Calculated properties

DFT-PBEsol gives Ag₃CrSe₄ in P4̄3m, cubic a calculated electronic band gap of 0.00 eV.
DFT-HSE06 gives InNi₂PdSb in P3m1, trigonal (+2% biaxial strain in the (0001) plane) a calculated electronic band gap of 0.00 eV.
r2SCAN+D3(BJ) predicts that C₆H₇N₃OS in P2₁/c, monoclinic has a calculated electronic band gap of 2.56 eV.
DFT-HSE06 gives Mo₃Nb₄Ni₂ in P3̄m1, trigonal a calculated electronic band gap of 0.00 eV.
mBJ gives GaLaN₂ in P3₁21, trigonal (-1.2% uniaxial strain along [0001]) a calculated electronic band gap of 3.40 eV.
DFT-HSE06 gives HgS₂SeZn₂ in P3m1, trigonal a calculated electronic band gap of 1.05 eV.
DFT-HSE06 predicts that La₃Lu₂O₉Y in P3m1, trigonal (-2% biaxial strain in the (10-10) plane) has a calculated electronic band gap of 5.24 eV.
DFT-HSE06 gives stannite CdCu₂SiTe₄ in I4̄2m, tetragonal (-2.4% biaxial strain in the (110) plane) a calculated electronic band gap of 1.06 eV.
DFT-HSE06 gives Co₃U in R3̄m, rhombohedral (+1.5% biaxial strain in the (0001) plane) a calculated electronic band gap of 0.00 eV.
AM05 predicts that AuSbSn in F4̄3m, cubic has a calculated electronic band gap of 0.00 eV.
rev-vdW-DF2 predicts that Ni2SSe2 in R-3m (at 3 GPa) has a calculated electronic band gap of 0.00 eV.
DFT (LDA) gives C₄H₁₂I₂CuN₂₀ in P4nc, tetragonal a calculated electronic band gap of 0.29 eV.
PBEsol+SOC predicts that SrVNiAs2 in I-4m2 has a calculated electronic band gap of 0.00 eV.
DFT-PBEsol gives Ag₂BaGeSSe₃ in Cm, monoclinic (+1.5% biaxial strain in the (010) plane) a calculated electronic band gap of 0.00 eV.
HSEsol predicts that ordered Ba₀.₇₅Ca₀.₂₅Te in P4/mmm, tetragonal has a calculated electronic band gap of 2.14 eV.
HSE03 gives CoFePd₆ in P4/mmm, tetragonal a calculated electronic band gap of 0.00 eV.